Compound  Case  Theory  Remark  Shortest Ti-Si bond distance [Å]  Longest Ti-Si bond distance [Å]  Titanium–chlorine bond distance to the adsorbate [Å]  Titanium–aluminum bond distance to the adsorbate [Å]
clean (001)-oriented C54 TiSi$_{2}$ surface  surface Ti atom (bonded to 8 Si, and to Cl and Al of the adsorbate; 0.1 Å above the adsorbate-free surface's top heavy atom) beside reacted AlCl3 (inserted into a surface bond), coverage 0.64 per nm²  r²SCAN+rVV10  the thin slab distorts; the surface is metastable, as it has a lower form; other products may be lower  2.56  2.86  2.56  3.04